Calculated properties

We ran r2SCAN+rVV10 on CaMgO$_{16}$P$_{4}$Sn$_{2}$ (space group C2/m) and found that its heat of formation is -2.58 eV atom⁻¹.
When MgCd2Se3 (space group C2/m) is calculated with hybrid DFT (HSE06), the heat of formation is -0.86 eV atom⁻¹.
We ran DFT-PBEsol on Cd$_{3}$Ga$_{2}$InZr$_{10}$ (space group Fmm2) and found that its heat of formation is -0.28 eV atom⁻¹.
When SrMg2Rh2 (space group I4/mmm) is calculated with DFT (r2SCAN), the heat of formation is -0.31 eV atom⁻¹.
When MgPb2Sn3Te6 (space group C2/m) is calculated with DFT (LDA) (remark: doubtful: it includes the strain energy of another functional's geometry), the heat of formation is -0.41 eV atom⁻¹.
We ran PET-OMat-S (machine-learned potential) on Ag$_{3}$AuSb$_{4}$Te$_{4}$ (space group Cm) and found that its heat of formation is -0.04 eV atom⁻¹.
When LiMgN (space group F-43m) is calculated with DFT (LDA), the heat of formation is -0.92 eV atom⁻¹.
We ran DFT (r2SCAN) on Ag$_{3}$Au$_{2}$Ni$_{4}$ (space group C2/m) and found that its heat of formation is 0.21 eV atom⁻¹.
We ran PET-OMat-S (machine-learned potential) on Hf$_{2}$S$_{2}$Se$_{4}$V (space group C2/m) (remark: doubtful: it includes the strain energy of another functional's geometry) and found that its heat of formation is -1.14 eV atom⁻¹.
We ran MS1 on Be$_{3}$Te$_{7}$Zn$_{4}$ (space group R3m) (remark: doubtful: it includes the strain energy of another functional's geometry) and found that its heat of formation is -0.42 eV atom⁻¹.
We ran DFT (LDA) on Ge$_{2}$MoVZr (space group Pmc2$_{1}$) and found that its heat of formation is -0.43 eV atom⁻¹.
We ran N12 on In$_{2}$N$_{7}$Sc$_{4}$Y (space group C2/m) and found that its heat of formation is -1.08 eV atom⁻¹.